First-principles data

compound  symmetry  method  result
rock salt neodymium nitride  -  DFT (r2SCAN)  electron band mass 0.11 mₑ
LaIrGa  P-62m, #189  DFT (r2SCAN)  density of states at the Fermi energy including spin-orbit interaction 0.84 per eV per atom
Y₃Te₂S  C2/m, #12  r2SCAN+rVV10  plasma frequency ωp 2.68 eV; r.m.s. Fermi speed 4.47 ×10⁵ m/s; ρ0 × λ 33.2 ×10⁻¹⁶ Ω m²; minimum plasma energy ħω_p 1.56 eV; ħω_p (max) 3.20 eV; resistivity–mean free path product along the best axis 24.5 ×10⁻¹⁶ Ω m²
AuTeCl₇  P-1, #2  r2SCAN+rVV10  EFG Vzz (Te) -28.9 ×10²¹ V/m²; EFG asymmetry (Te) 0.10